Simulation summary

crystal & symmetry & method & lowest zone-centre optic mode frequency (negative when imaginary) [1/cm] \\
\hline
Hg5SeTe4 & R3m & PET-OMat-S (machine-learned potential) & 17.09 \\